Calculated properties

Crystal	Case	Method	Remark	Result
*CH3CHCH → *CH2CHCH + *H on NiSi2(111) (Si-terminated)	-	RPBE//rev-vdW-DF2	-	barrier height from the adsorbed reactant to the transition state 1.36 eV
interstitial H in amorphous In-Ga-Zn-O with an In:Ga:Zn atomic ratio of 2:2:1	charge +1, as a hydroxyl whose O is bonded to Zn at 2.08 Å, Zn at 2.08 Å, In at 2.18 Å, with the next O 1.8 Å from H	r²SCAN	a learned potential made the glass; this method's wavenumbers just missed their lab check	O-H stretching frequency in the harmonic approximation 3274 cm-1; O–H distance 0.988 angstrom; QTAIM charge of H 0.61 e